r2SCAN+rVV10 run on a free-standing (110) film of 8 cation layers cut from polar orthorhombic (Pca21) ZrO2, polar axis c, with 3 × (O added as a peroxide) on each face per 37 Å² cell (remark: not checked against measurements) finished: polar displacement in the middle of the film as a fraction of the bulk value, along the bulk displacement direction = 95 %, magnitude of the in-plane relative cation–anion displacement in the middle of the slab = 0.274 Å, magnitude of the out-of-plane cation off-centering relative to the anions at the slab center = 0.000 Å
r2SCAN+rVV10 run on a free-standing (111) film of 8 cation layers cut from polar orthorhombic (Pca21) HfO2, polar axis c, with 4 H2O taken up on each face and 1 × (H⁺ taken off on the positive face and H⁺ added on the negative face) per 45 Å² cell (remark: not checked against measurements) finished: polar displacement in the middle of the film as a fraction of the bulk value, along the bulk displacement direction = 102 %, magnitude of the in-plane relative cation–anion displacement in the middle of the slab = 0.233 Å, polar displacement Δz (cation minus anion) in the central layers of the slab, toward the positive surface = 0.180 Å